DFT results

Hf3Mn2Au [P4/mmm]
functional: r2SCAN meta-GGA
quadrupole coupling size (Au): 238 MHz
highest NQR line (Au): 119 MHz

Ba$_2$SrZn$_2$Ga$_2$ [R-3m]
functional: r2SCAN+rVV10
quadrupole coupling size (Sr): 1.80 MHz
highest NQR line (Sr): 0.300 MHz

Sr2Au2In [C2/c]
functional: r2SCAN meta-GGA
quadrupole coupling size (Au): 396 MHz
highest NQR line (Au): 200 MHz

CaLa$_2$YIr [P4/mmm]
functional: r2SCAN meta-GGA
quadrupole coupling size (La): 33.2 MHz
highest NQR line (La): 6.84 MHz
field gradient Vzz (Ir): -26.0 ×10²¹ V/m²
field gradient's asymmetry (Ir): 0.00

Mg$_2$IrIn [P6$_3$/mmc]
functional: r2SCAN meta-GGA
quadrupole coupling size (Ir): 139 MHz
highest NQR line (Ir): 69.5 MHz

La$_8$CoIrPt$_2$ [P2/m]
functional: r2SCAN meta-GGA
quadrupole coupling size (Ir): 495 MHz
highest NQR line (Ir): 261 MHz
field gradient Vzz (Pt): -35.8 ×10²¹ V/m²
field gradient's asymmetry (Pt): 0.57

SrIrZnGa [R3m]
functional: r2SCAN meta-GGA
quadrupole coupling size (Ir): 424 MHz
highest NQR line (Ir): 212 MHz

CaAuZn$_2$Sn [I4mm]
functional: r2SCAN meta-GGA
quadrupole coupling size (Au): 108 MHz
highest NQR line (Au): 53.9 MHz

La$_2$Ir$_2$Sn [C2/c]
functional: r2SCAN meta-GGA
quadrupole coupling size (Ir): 576 MHz
highest NQR line (Ir): 311 MHz

Y5Sc4Ir4 [I4/m]
functional: r2SCAN meta-GGA
quadrupole coupling size (Ir): 430 MHz
highest NQR line (Ir): 234 MHz

CuHgI$_3$ [C2/m]
functional: r2SCAN+rVV10
quadrupole coupling size (Hg): 153 MHz
highest NQR line (Hg): 88.2 MHz

Mg$_2$Ir$_2$Ge [Immm]
functional: r2SCAN meta-GGA
quadrupole coupling size (Ir): 720 MHz
highest NQR line (Ir): 360 MHz